Relaxed structures from a DFT study of Si2Cl6 adsorbed on Si-terminated PtSi(011) (axes b < a < c) precovered with 17.7 Pt per nm²

They can include metastable forms and reference structures, such as a clean host or a free molecule. Learned potentials proposed many of the starting structures, and made any amorphous part.

A slab (Cl6Pt76Si50), relaxed in rev-vdW-DF2 with the first 48 atoms held:
132
Lattice="13.2958 0 0 -5.9615 11.8844 0 0 0 30" pbc="T T F"
Si 6.135 1.099 6
Si 12.101 1.52 6
Si 1.321 4.07 6
Si 7.286 4.491 6
Si -3.494 7.041 6
Si 2.472 7.462 6
Si 4.988 10.012 6
Si -2.342 10.433 6
Pt 3.877 0.831 6.859
Pt 8.06 2.352 6.859
Pt -0.938 3.802 6.859
Pt 3.245 5.323 6.859
Pt 7.544 6.773 6.859
Pt -1.569 8.294 6.859
Pt 2.729 9.744 6.859
Pt 6.912 11.265 6.859
Pt 10.164 0.376 7.21
Pt 1.167 1.826 7.21
Pt 5.35 3.347 7.21
Pt 9.648 4.797 7.21
Pt 0.535 6.318 7.21
Pt 4.834 7.768 7.21
Pt -4.279 9.289 7.21
Pt 0.019 10.739 7.21
Si 7.906 0.108 8.069
Si 10.422 2.658 8.069
Si 3.091 3.079 8.069
Si 5.607 5.629 8.069
Si -1.723 6.051 8.069
Si 0.793 8.601 8.069
Si 6.758 9.022 8.069
Si -4.021 11.572 8.069
Si 4.608 0.151 9.099
Si 7.124 2.701 9.099
Si -0.206 3.122 9.099
Si 2.31 5.672 9.099
Si 8.275 6.093 9.099
Si -2.505 8.643 9.099
Si 3.461 9.065 9.099
Si 5.977 11.615 9.099
Pt 0.567 0.984 9.958
Pt 4.866 2.433 9.958
Pt 9.049 3.955 9.958
Pt 0.051 5.405 9.958
Pt 4.234 6.926 9.958
Pt 8.533 8.376 9.958
Pt -0.58 9.897 9.958
Pt 3.719 11.347 9.958
Pt 11.151 1.952 10.245
Pt 2.164 3.427 10.228
Pt 1.523 7.893 10.248
Pt 5.831 9.373 10.231
Pt 6.941 0.463 10.257
Pt 6.344 4.946 10.312
Pt -2.688 6.403 10.257
Pt -3.283 10.887 10.306
Si 8.875 1.7 11.13
Si -1.948 4.263 11.079
Si -0.746 7.633 11.125
Si 1.719 10.207 11.077
Si 2.928 1.272 11.19
Si 4.112 4.624 11.201
Si 6.588 7.221 11.183
Si 7.781 10.565 11.199
Si 0.785 4.657 12.207
Si 4.457 10.603 12.21
Si -0.433 1.237 12.307
Si 5.503 1.677 12.263
Si 8.013 4.262 12.279
Si 3.252 7.191 12.307
Si 9.172 7.611 12.259
Si -1.613 10.209 12.279
Pt 1.55 2.46 12.786
Pt 5.234 8.415 12.8
Pt 10.449 1.051 12.911
Pt 0.827 6.982 12.928
Pt 10.041 5.431 12.991
Pt 0.412 11.379 12.991
Pt -1.19 3.481 13.141
Pt 2.48 9.418 13.132
Pt -3.947 9.877 13.134
Pt 5.67 3.948 13.153
Pt 3.047 5.028 13.241
Pt -1.812 7.947 13.243
Pt 7.808 2.012 13.258
Pt 7.287 6.435 13.349
Pt 6.735 10.953 13.257
Pt 3.613 0.493 13.373
Si 9.798 3.265 14.208
Si 0.17 9.206 14.192
Si -0.985 5.786 14.273
Si 2.685 11.735 14.26
Si 4.405 2.441 14.688
Si 8.054 8.374 14.707
Pt 0.067 1.513 14.895
Si 5.49 5.683 14.942
Pt 3.768 7.414 14.879
Si -4.249 11.624 14.869
Pt 2.245 3.284 15.321
Pt 1.574 5.878 15.435
Pt 5.919 9.225 15.379
Pt 5.238 11.822 15.403
Pt 6.459 1.842 15.835
Pt -0.279 4.103 15.85
Pt -3.174 7.784 15.768
Pt 3.393 10.034 15.803
Pt 10.52 5.146 15.955
Pt 1.387 8.382 16.037
Pt 0.904 11.081 15.953
Pt 4.437 0.124 16.121
Pt 11.013 2.442 16.058
Pt 8.083 6.07 16.126
Pt 8.57 3.422 16.228
Pt -1.061 9.364 16.206
Pt 8.918 0.803 16.399
Pt -0.713 6.75 16.409
Pt 3.752 5.196 16.603
Pt -3.428 10.28 16.64
Pt 7.407 11.185 16.646
Pt 6.214 4.32 16.754
Pt 2.053 1.072 16.855
Pt 5.699 7.011 16.929
Pt 4.186 2.635 17.074
Pt 7.85 8.593 17.12
Cl 3.912 8.469 18.832
Cl 5.781 11.213 19.463
Cl 8.608 8.451 19.698
Si 5.114 9.427 20.207
Cl 6.385 6.058 20.476
Si 6.902 8.005 20.796
Cl 3.994 9.771 21.884
Cl 7.374 8.298 22.764

A slab (Cl6Pt76Si50), relaxed in rev-vdW-DF2 with the first 48 atoms held:
132
Lattice="13.2958 0 0 -5.9615 11.8844 0 0 0 30" pbc="T T F"
Si 6.135 1.099 6
Si 12.101 1.52 6
Si 1.321 4.07 6
Si 7.286 4.491 6
Si -3.494 7.041 6
Si 2.472 7.462 6
Si 4.988 10.012 6
Si -2.342 10.433 6
Pt 3.877 0.831 6.859
Pt 8.06 2.352 6.859
Pt -0.938 3.802 6.859
Pt 3.245 5.323 6.859
Pt 7.544 6.773 6.859
Pt -1.569 8.294 6.859
Pt 2.729 9.744 6.859
Pt 6.912 11.265 6.859
Pt 10.164 0.376 7.21
Pt 1.167 1.826 7.21
Pt 5.35 3.347 7.21
Pt 9.648 4.797 7.21
Pt 0.535 6.318 7.21
Pt 4.834 7.768 7.21
Pt -4.279 9.289 7.21
Pt 0.019 10.739 7.21
Si 7.906 0.108 8.069
Si 10.422 2.658 8.069
Si 3.091 3.079 8.069
Si 5.607 5.629 8.069
Si -1.723 6.051 8.069
Si 0.793 8.601 8.069
Si 6.758 9.022 8.069
Si -4.021 11.572 8.069
Si 4.608 0.151 9.099
Si 7.124 2.701 9.099
Si -0.206 3.122 9.099
Si 2.31 5.672 9.099
Si 8.275 6.093 9.099
Si -2.505 8.643 9.099
Si 3.461 9.065 9.099
Si 5.977 11.615 9.099
Pt 0.567 0.984 9.958
Pt 4.866 2.433 9.958
Pt 9.049 3.955 9.958
Pt 0.051 5.405 9.958
Pt 4.234 6.926 9.958
Pt 8.533 8.376 9.958
Pt -0.58 9.897 9.958
Pt 3.719 11.347 9.958
Pt 11.151 1.956 10.238
Pt 2.164 3.428 10.227
Pt 1.523 7.896 10.248
Pt 5.829 9.373 10.229
Pt 6.941 0.461 10.258
Pt 6.344 4.946 10.31
Pt -2.688 6.402 10.259
Pt -3.28 10.885 10.303
Si 8.867 1.708 11.124
Si -1.946 4.262 11.081
Si -0.746 7.634 11.128
Si 1.722 10.208 11.083
Si 2.928 1.271 11.19
Si 4.112 4.625 11.199
Si 6.588 7.22 11.182
Si 7.784 10.565 11.189
Si 0.788 4.662 12.209
Si 4.471 10.61 12.214
Si -0.437 1.226 12.313
Si 5.503 1.672 12.264
Si 8.011 4.259 12.282
Si 3.247 7.193 12.307
Si 9.178 7.605 12.256
Si -1.602 10.205 12.283
Pt 1.544 2.457 12.78
Pt 5.229 8.411 12.798
Pt 10.451 1.074 12.879
Pt 0.834 6.994 12.925
Pt 10.037 5.428 12.991
Pt 0.412 11.376 12.996
Pt -1.185 3.495 13.147
Pt 5.67 3.948 13.149
Pt 2.492 9.436 13.143
Pt -3.929 9.868 13.125
Pt 3.048 5.025 13.242
Pt 7.806 2.008 13.262
Pt 7.286 6.438 13.348
Pt -1.804 7.941 13.252
Pt 6.758 10.928 13.258
Pt 3.61 0.491 13.373
Si 9.797 3.259 14.209
Si 0.184 9.201 14.21
Si -0.975 5.785 14.285
Si 2.707 11.743 14.281
Si 4.395 2.443 14.68
Si 8.052 8.386 14.694
Pt 0.054 1.5 14.882
Si 5.475 5.69 14.932
Pt 3.744 7.413 14.88
Si -4.254 11.607 14.868
Pt 2.233 3.276 15.313
Pt 5.201 11.808 15.33
Pt 1.554 5.869 15.425
Pt 5.899 9.217 15.375
Pt 6.447 1.831 15.813
Pt -3.18 7.771 15.77
Pt 3.379 10.012 15.835
Pt -0.288 4.083 15.861
Pt 10.516 5.13 15.95
Pt 0.895 11.07 15.952
Pt 4.425 0.112 16.124
Pt 11.004 2.419 16.056
Pt 8.079 6.053 16.108
Pt 1.376 8.366 16.07
Pt 8.561 3.407 16.226
Pt -1.072 9.352 16.215
Pt 8.906 0.791 16.429
Pt -0.725 6.736 16.428
Pt 3.735 5.192 16.603
Pt -3.442 10.269 16.646
Pt 7.38 11.184 16.623
Pt 6.201 4.311 16.733
Pt 2.038 1.065 16.847
Pt 5.686 6.999 16.907
Pt 4.174 2.628 17.064
Pt 7.84 8.578 17.092
Cl 5.517 11.859 19.014
Cl 4.922 8.06 19.602
Cl 8.292 8.037 19.691
Cl -4.749 11.794 20.473
Si 6.577 8.783 20.592
Si 6.615 11.141 20.589
Cl 5.762 11.787 22.333
Cl 6.559 8.085 22.514

A slab (Cl6Pt76Si50), relaxed in rev-vdW-DF2 with the first 48 atoms held:
132
Lattice="13.2958 0 0 -5.9615 11.8844 0 0 0 30" pbc="T T F"
Si 6.135 1.099 6
Si 12.101 1.52 6
Si 1.321 4.07 6
Si 7.286 4.491 6
Si -3.494 7.041 6
Si 2.472 7.462 6
Si 4.988 10.012 6
Si -2.342 10.433 6
Pt 3.877 0.831 6.859
Pt 8.06 2.352 6.859
Pt -0.938 3.802 6.859
Pt 3.245 5.323 6.859
Pt 7.544 6.773 6.859
Pt -1.569 8.294 6.859
Pt 2.729 9.744 6.859
Pt 6.912 11.265 6.859
Pt 10.164 0.376 7.21
Pt 1.167 1.826 7.21
Pt 5.35 3.347 7.21
Pt 9.648 4.797 7.21
Pt 0.535 6.318 7.21
Pt 4.834 7.768 7.21
Pt -4.279 9.289 7.21
Pt 0.019 10.739 7.21
Si 7.906 0.108 8.069
Si 10.422 2.658 8.069
Si 3.091 3.079 8.069
Si 5.607 5.629 8.069
Si -1.723 6.051 8.069
Si 0.793 8.601 8.069
Si 6.758 9.022 8.069
Si -4.021 11.572 8.069
Si 4.608 0.151 9.099
Si 7.124 2.701 9.099
Si -0.206 3.122 9.099
Si 2.31 5.672 9.099
Si 8.275 6.093 9.099
Si -2.505 8.643 9.099
Si 3.461 9.065 9.099
Si 5.977 11.615 9.099
Pt 0.567 0.984 9.958
Pt 4.866 2.433 9.958
Pt 9.049 3.955 9.958
Pt 0.051 5.405 9.958
Pt 4.234 6.926 9.958
Pt 8.533 8.376 9.958
Pt -0.58 9.897 9.958
Pt 3.719 11.347 9.958
Pt 11.151 1.954 10.241
Pt 2.164 3.428 10.23
Pt 5.83 9.372 10.228
Pt 6.94 0.46 10.256
Pt 6.345 4.944 10.308
Pt -2.688 6.404 10.258
Pt 1.521 7.896 10.25
Pt -3.282 10.887 10.308
Si 8.872 1.7 11.125
Si -1.946 4.263 11.079
Si -0.751 7.639 11.131
Si 1.722 10.207 11.088
Si 2.925 1.273 11.192
Si 4.113 4.624 11.202
Si 6.593 7.216 11.184
Si 7.781 10.567 11.194
Si 0.79 4.662 12.209
Si 4.459 10.604 12.212
Si -0.431 1.24 12.302
Si 5.502 1.671 12.263
Si 8.014 4.262 12.282
Si 3.231 7.19 12.3
Si 9.174 7.611 12.258
Si -1.611 10.211 12.283
Pt 1.547 2.461 12.79
Pt 5.215 8.4 12.785
Pt 10.455 1.06 12.893
Pt 0.823 6.994 12.923
Pt 10.041 5.435 12.989
Pt 0.413 11.379 12.988
Pt -1.184 3.489 13.141
Pt 5.673 3.944 13.147
Pt -3.946 9.88 13.139
Pt 3.05 5.025 13.247
Pt 2.488 9.437 13.154
Pt 6.734 10.957 13.248
Pt 7.812 2.006 13.258
Pt -1.815 7.952 13.258
Pt 3.606 0.493 13.374
Pt 7.28 6.433 13.359
Si 9.805 3.259 14.195
Si 0.171 9.213 14.203
Si -0.984 5.789 14.277
Si 2.71 11.752 14.304
Si 4.374 2.449 14.679
Si 8.052 8.38 14.68
Pt 0.055 1.498 14.89
Si 5.437 5.686 14.916
Pt 3.733 7.428 14.885
Si -4.234 11.61 14.899
Pt 2.222 3.286 15.328
Pt 5.899 9.224 15.313
Pt 1.548 5.877 15.424
Pt 5.201 11.821 15.377
Pt 6.434 1.845 15.786
Pt -3.192 7.786 15.807
Pt -0.298 4.093 15.853
Pt 10.506 5.141 15.945
Pt 3.372 10.029 15.863
Pt 0.877 11.083 15.937
Pt 4.412 0.123 16.133
Pt 10.994 2.434 16.056
Pt 8.074 6.069 16.128
Pt 1.364 8.378 16.055
Pt 8.547 3.421 16.192
Pt -1.083 9.364 16.212
Pt -0.733 6.746 16.414
Pt 8.893 0.795 16.455
Pt 3.726 5.209 16.616
Pt 7.378 11.166 16.62
Pt 6.189 4.325 16.715
Pt -3.446 10.276 16.703
Pt 2.026 1.075 16.865
Pt 5.692 7.018 16.893
Pt 4.169 2.638 17.068
Pt 7.836 8.587 17.067
Cl 3.879 8.599 18.866
Cl 8.669 1.459 19.416
Cl 5.876 11.268 19.41
Cl 0.74 10.634 19.628
Si 4.303 10.17 20.139
Si 2.398 11.552 20.386
Cl 4.828 9.38 21.951
Cl 8.087 0.067 22.374

A slab (Cl6Pt76Si50), relaxed in rev-vdW-DF2 with the first 48 atoms held:
132
Lattice="13.2958 0 0 -5.9615 11.8844 0 0 0 30" pbc="T T F"
Si 6.135 1.099 6
Si 12.101 1.52 6
Si 1.321 4.07 6
Si 7.286 4.491 6
Si -3.494 7.041 6
Si 2.472 7.462 6
Si 4.988 10.012 6
Si -2.342 10.433 6
Pt 3.877 0.831 6.859
Pt 8.06 2.352 6.859
Pt -0.938 3.802 6.859
Pt 3.245 5.323 6.859
Pt 7.544 6.773 6.859
Pt -1.569 8.294 6.859
Pt 2.729 9.744 6.859
Pt 6.912 11.265 6.859
Pt 10.164 0.376 7.21
Pt 1.167 1.826 7.21
Pt 5.35 3.347 7.21
Pt 9.648 4.797 7.21
Pt 0.535 6.318 7.21
Pt 4.834 7.768 7.21
Pt -4.279 9.289 7.21
Pt 0.019 10.739 7.21
Si 7.906 0.108 8.069
Si 10.422 2.658 8.069
Si 3.091 3.079 8.069
Si 5.607 5.629 8.069
Si -1.723 6.051 8.069
Si 0.793 8.601 8.069
Si 6.758 9.022 8.069
Si -4.021 11.572 8.069
Si 4.608 0.151 9.099
Si 7.124 2.701 9.099
Si -0.206 3.122 9.099
Si 2.31 5.672 9.099
Si 8.275 6.093 9.099
Si -2.505 8.643 9.099
Si 3.461 9.065 9.099
Si 5.977 11.615 9.099
Pt 0.567 0.984 9.958
Pt 4.866 2.433 9.958
Pt 9.049 3.955 9.958
Pt 0.051 5.405 9.958
Pt 4.234 6.926 9.958
Pt 8.533 8.376 9.958
Pt -0.58 9.897 9.958
Pt 3.719 11.347 9.958
Pt 11.152 1.952 10.247
Pt 2.162 3.431 10.231
Pt 1.522 7.896 10.239
Pt 5.832 9.369 10.228
Pt 6.941 0.46 10.258
Pt 6.348 4.943 10.303
Pt -2.688 6.404 10.257
Pt -3.286 10.888 10.311
Si 8.884 1.69 11.126
Si -1.947 4.265 11.079
Si -0.759 7.648 11.126
Si 1.721 10.204 11.08
Si 2.918 1.28 11.179
Si 4.116 4.622 11.192
Si 6.595 7.213 11.19
Si 7.779 10.566 11.202
Si 0.8 4.664 12.213
Si 4.454 10.599 12.208
Si -0.415 1.246 12.31
Si 5.509 1.663 12.255
Si 8.026 4.262 12.281
Si 3.231 7.167 12.315
Si 9.17 7.616 12.265
Si -1.618 10.201 12.28
Pt 1.564 2.47 12.803
Pt 5.212 8.397 12.783
Pt 10.461 1.044 12.926
Pt 0.82 7.007 12.889
Pt 10.043 5.434 12.995
Pt 0.41 11.37 12.989
Pt -1.179 3.482 13.134
Pt 5.696 3.928 13.126
Pt 2.48 9.429 13.144
Pt 7.824 1.998 13.246
Pt -3.961 9.891 13.155
Pt 6.712 10.964 13.244
Pt 3.617 0.494 13.34
Pt 3.083 4.986 13.26
Pt -1.825 7.952 13.26
Pt 7.278 6.432 13.372
Si 9.813 3.255 14.205
Si 0.169 9.202 14.208
Si -0.968 5.796 14.269
Si 2.691 11.725 14.28
Si 4.378 2.442 14.689
Si 8.063 8.384 14.683
Pt 0.087 1.461 14.883
Si 5.378 5.666 14.87
Pt 3.725 7.439 14.887
Si -4.133 11.629 14.951
Pt 5.9 9.214 15.319
Pt 2.24 3.268 15.393
Pt 1.546 5.864 15.352
Pt 5.225 11.809 15.431
Pt 6.443 1.829 15.747
Pt -0.286 4.067 15.812
Pt -3.182 7.769 15.821
Pt 10.524 5.123 15.949
Pt 3.378 10.026 15.856
Pt 0.883 11.072 15.945
Pt 4.404 0.108 16.101
Pt 11.006 2.422 16.064
Pt 8.092 6.051 16.121
Pt 1.376 8.361 16.056
Pt 8.556 3.405 16.209
Pt -1.068 9.345 16.225
Pt 8.902 0.792 16.423
Pt -0.721 6.728 16.415
Pt 6.187 4.321 16.642
Pt 3.719 5.233 16.634
Pt 7.407 11.127 16.602
Pt -3.424 10.245 16.754
Pt 2.019 1.054 16.933
Pt 5.706 7.002 16.852
Pt 4.175 2.628 17.11
Pt 7.842 8.564 17.068
Cl 1.623 5.446 19.074
Cl 0.978 2.149 19.436
Cl 4.896 1.907 19.587
Si 1.852 3.817 20.29
Cl 5.218 5.14 20.429
Si 4.135 3.445 20.759
Cl 0.895 4.183 22.062
Cl 4.343 2.849 22.705

A slab (Cl6Pt76Si50), relaxed in rev-vdW-DF2 with the first 48 atoms held:
132
Lattice="13.2958 0 0 -5.9615 11.8844 0 0 0 30" pbc="T T F"
Si 6.135 1.099 6
Si 12.101 1.52 6
Si 1.321 4.07 6
Si 7.286 4.491 6
Si -3.494 7.041 6
Si 2.472 7.462 6
Si 4.988 10.012 6
Si -2.342 10.433 6
Pt 3.877 0.831 6.859
Pt 8.06 2.352 6.859
Pt -0.938 3.802 6.859
Pt 3.245 5.323 6.859
Pt 7.544 6.773 6.859
Pt -1.569 8.294 6.859
Pt 2.729 9.744 6.859
Pt 6.912 11.265 6.859
Pt 10.164 0.376 7.21
Pt 1.167 1.826 7.21
Pt 5.35 3.347 7.21
Pt 9.648 4.797 7.21
Pt 0.535 6.318 7.21
Pt 4.834 7.768 7.21
Pt -4.279 9.289 7.21
Pt 0.019 10.739 7.21
Si 7.906 0.108 8.069
Si 10.422 2.658 8.069
Si 3.091 3.079 8.069
Si 5.607 5.629 8.069
Si -1.723 6.051 8.069
Si 0.793 8.601 8.069
Si 6.758 9.022 8.069
Si -4.021 11.572 8.069
Si 4.608 0.151 9.099
Si 7.124 2.701 9.099
Si -0.206 3.122 9.099
Si 2.31 5.672 9.099
Si 8.275 6.093 9.099
Si -2.505 8.643 9.099
Si 3.461 9.065 9.099
Si 5.977 11.615 9.099
Pt 0.567 0.984 9.958
Pt 4.866 2.433 9.958
Pt 9.049 3.955 9.958
Pt 0.051 5.405 9.958
Pt 4.234 6.926 9.958
Pt 8.533 8.376 9.958
Pt -0.58 9.897 9.958
Pt 3.719 11.347 9.958
Pt 11.15 1.951 10.247
Pt 2.165 3.427 10.228
Pt 1.521 7.893 10.248
Pt 5.831 9.373 10.229
Pt 6.941 0.463 10.257
Pt 6.343 4.945 10.309
Pt -2.688 6.404 10.258
Pt -3.283 10.887 10.308
Si 8.877 1.698 11.131
Si -1.948 4.263 11.078
Si -0.748 7.636 11.129
Si 1.718 10.207 11.076
Si 2.929 1.272 11.189
Si 4.113 4.625 11.201
Si 6.588 7.22 11.178
Si 7.78 10.566 11.2
Si 0.786 4.656 12.207
Si 4.454 10.601 12.209
Si -0.432 1.235 12.305
Si 5.508 1.68 12.263
Si 8.015 4.264 12.279
Si 3.247 7.185 12.308
Si 9.175 7.614 12.26
Si -1.612 10.208 12.281
Pt 1.551 2.457 12.785
Pt 5.227 8.409 12.794
Pt 10.45 1.047 12.918
Pt 0.823 6.982 12.927
Pt 10.044 5.433 12.991
Pt 0.413 11.38 12.992
Pt -1.188 3.478 13.138
Pt 2.478 9.415 13.131
Pt -3.95 9.88 13.136
Pt 5.672 3.953 13.15
Pt 3.045 5.021 13.242
Pt 7.81 2.014 13.257
Pt 7.289 6.439 13.341
Pt -1.813 7.949 13.25
Pt 6.725 10.953 13.252
Pt 3.619 0.496 13.371
Si 9.805 3.263 14.206
Si 0.175 9.203 14.202
Si -0.987 5.783 14.272
Si 2.681 11.733 14.26
Si 4.4 2.452 14.683
Si 8.06 8.38 14.709
Pt 0.064 1.496 14.888
Pt 3.763 7.404 14.881
Si -4.222 11.625 14.879
Si 5.505 5.691 14.952
Pt 2.235 3.274 15.323
Pt 1.564 5.869 15.428
Pt 5.911 9.215 15.357
Pt 5.229 11.812 15.416
Pt 6.448 1.83 15.826
Pt -0.288 4.091 15.845
Pt -3.18 7.772 15.793
Pt 3.384 10.02 15.802
Pt 0.895 11.068 15.947
Pt 10.508 5.134 15.952
Pt 4.427 0.111 16.124
Pt 11.005 2.431 16.06
Pt 8.065 6.062 16.103
Pt 1.383 8.368 16.051
Pt 8.559 3.409 16.216
Pt -1.068 9.35 16.213
Pt 8.908 0.792 16.401
Pt -0.723 6.737 16.41
Pt 3.744 5.184 16.592
Pt 7.402 11.168 16.626
Pt 6.203 4.304 16.75
Pt -3.434 10.268 16.66
Pt 2.042 1.063 16.863
Pt 5.691 7.003 16.953
Pt 4.178 2.621 17.072
Pt 7.843 8.586 17.109
Cl 4.417 8.37 18.98
Cl 8.084 5.248 19.787
Cl 8.19 8.614 19.82
Cl 4.123 5.258 20.258
Si 4.977 7.093 20.517
Si 7.329 6.922 20.667
Cl 4.281 7.936 22.247
Cl 7.834 6.916 22.651
